{"formula": "amorphous InGaZnO₄ generated with a cooling rate of 3 K/ps", "case": "In atom (neighbours O at 2.08, 2.14, 2.21 and 2.29 Å; nearest metal Zn at 2.81 Å; 1.78 Å from the defect) with the most spin in its sphere at an O vacancy (charge +1; the missing O was bonded to 1 In, 1 Ga and 1 Zn; nearest metals In at 1.8 Å, Ga at 2.2 Å, Zn at 2.2 Å, Zn at 2.8 Å and Ga at 3.0 Å)", "xc": "LAK on r2SCAN geometries", "remark": "a learned potential made the glass; it may ionize in a larger cell; this form is never the stable one in HSE06", "N_s↑ − N_s↓ in the atom's PAW sphere [electrons]": 0.104, "p spin population ρ_p inside the atom's PAW sphere [electrons]": 0.047, "n_d↑ − n_d↓ in the atom's PAW sphere [electrons]": 0.005}